Calculated properties

MS-PBEl run on Si₃C(001) surface (Cmcm, #63), 5.0 Å thick film finished: computed energy band gap = 0.0 eV
HSE06 run on Ag2TcI6 (R-3), sheet, 2 layers finished: computed energy band gap = 0.0 eV
HSE06 run on Rb2MgCl2Br2 (I4/mmm), (100) surface, 5.0 Å film finished: computed energy band gap = 5.2 eV
HSE06 run on HfNbN2 (Pbcm), (100) surface, 12.2 Å film finished: computed energy band gap = 0.0 eV
HSE06 run on LaCo₂(112̄0) surface (P6/mmm, #191), 9.7 Å thick film finished: computed energy band gap = 0.0 eV
HSE06 run on Mg2Zn2Al (P4/mbm), (100) surface, 6.6 Å film finished: computed energy band gap = 0.0 eV
r2SCAN run on Nb₂S(100) surface (P4/nmm, #129), 8.3 Å thick film finished: computed energy band gap = 0.0 eV
LDA run on MgZnCd₂O₄ (Pmmm, #47) finished: computed energy band gap = 0.0 eV
r2SCAN+SOC run on Pt₂PdB(100) surface (Cmcm, #63), 8.4 Å thick film finished: computed energy band gap = 0.0 eV
HSE06 run on Sc₂TaV₅Ru₈ (I4/mmm, #139) finished: computed energy band gap = 0.0 eV
r2SCAN+SOC run on LaRu₂GeSi(100) surface (I4mm, #107), 4.2 Å thick film finished: computed energy band gap = 0.0 eV
SCAN+rVV10 run on La3CoAl3Si2 (P-62m) finished: computed energy band gap = 0.0 eV
HSE06 run on La₃PAs₂(100) surface (Immm, #71), 8.6 Å thick film finished: computed energy band gap = 0.6 eV
HSE06 run on CuInTeS (P1, #1) finished: computed energy band gap = 0.5 eV
HSE06 run on aluminium vanadate (C2/m, #12) finished: computed energy band gap = 3.8 eV
HSE06+D3 run on ZrS2 (R-3m), sheet, 1 layer finished: computed energy band gap = 2.0 eV; vs experimental value: bulk ZrS2 (phase not stated): band gap = 1.68 eV (single crystal, 298 K, indirect, E perpendicular to c, optical transmission)